Calculated properties

Formula & Symmetry & Case & Theory & Remark & Conduction-band effective mass [m₀] \\
\hline
GeSi2 & Imma, orthorhombic & at a pressure of 1.5 GPa & GFN1-xTB (tight binding) & doubtful: the gap is so narrow that the bands may be inverted & 0.37 \\